| compound | space group | theory | computed band gap [eV] |
|---|---|---|---|
| magnesium mercury cadmium sulfide MgHg₂CdS₄ | I4̄2m | r2SCAN+rVV10 | 1.1 |